DFT results

compound  symmetry  method  result
Ba3TiTc2O9  P4/mmm, #123  r2SCAN linear response  magnon bandwidth by linear response 239 meV; Curie-Weiss temperature by linear response -988 K; magnon speed by linear response 96.6 km/s
CeTh7  Fm-3m  DFT-r2SCAN  magnetic moment 0.08 μB/atom